DFT results

Within r²SCAN, the (100) face of Fe$_2$AuAl$_3$ intermetallic [No. 123] (top layer a half layer of Al, then Fe$_2$Au) is found to have a vacuum work function of 4.12 eV.
Within r²SCAN, the (010) face of gadolinium cobalt silicide (GdCoSi$_2$) [No. 63] (top layer Si, then Gd) is found to have a vacuum work function of 4.59 eV.
The (10-12) surface of YAgSn [P63mc] (ending in Ag over Sn and 2 Y) was studied in r²SCAN, where its vacuum work function equals 3.78 eV.
The (011) face of Sr$_3$Ga$_4$ intermetallic [No. 71] (top layer Sr, then Ga) was studied in r²SCAN, where its vacuum work function equals 2.75 eV.
Within r²SCAN, the (131) face of erbium nickel silicide (ErNiSi$_3$) [No. 65] (top layer NiSi$_3$, then 2 Er) is found to have a vacuum work function of 4.08 eV.
The (211) face of CrGa$_4$ intermetallic [No. 229] (top layer 2 Ga, then CrGa$_2$) was studied in r²SCAN, where its vacuum work function equals 4.46 eV.
The (10-11) surface of HfZr3Ru4 [R-3m] (ending in half a plane of Hf over Ru) was studied in r²SCAN, where its vacuum work function equals 3.44 eV.
The (110) surface of Y6Al2O [Fm-3m] (ending in Y2Al2O over 4 Y) was studied in r²SCAN, where its vacuum work function equals 2.95 eV.
The (10$\bar{1}$0) face of molybdenum manganese gallium carbide (Mo$_3$MnGa$_2$C$_2$) [No. 156] (top layer Ga (out of MoMnGa), then 2 Mo (out of Mo$_2$Ga) and 2 C) was studied in r²SCAN, where its vacuum work function equals 4.31 eV.
The (101) face of magnesium aluminum silicide (MgAlSi) [No. 62] (top layer MgSi, then Mg) was studied in r²SCAN, where its vacuum work function equals 3.72 eV.
The (10$\bar{1}$1) face of strontium manganese nitride (Sr$_3$MnN$_3$) [No. 176] (top layer Sr, then SrN) was studied in r²SCAN, where its vacuum work function equals 2.51 eV.
Within r²SCAN+rVV10, the (110) surface of TaTe4 [P4/ncc] (ending in 2 Te over Te) is found to have a vacuum work function of 4.69 eV.